With r2SCAN, we obtain for an O atom (bonded to 1 In and 2 Zn; 2.26 Å from the defect) at an O vacancy (charge +2; the missing O was bonded to 1 In, 1 Ga and 2 Zn; nearest metals Zn at 2.1 Å, In at 2.2 Å, Zn at 2.3 Å, Ga at 2.6 Å and Ga at 3.6 Å) in amorphous phase of InGaZnO4 (3 K/ps quench) (remark: not checked against measurements; a learned potential made the glass; includes a lasting rearrangement of the glass; without the cell's charged background, about 0.2 eV higher per unit of positive charge; with the core hole its sign may differ) an initial-state O 1s binding-energy shift (relative to its element's mean in the defect-free film) of -0.10 eV and an initial-state O 1s binding-energy shift (relative to the same atom without the defect) of 0.16 eV.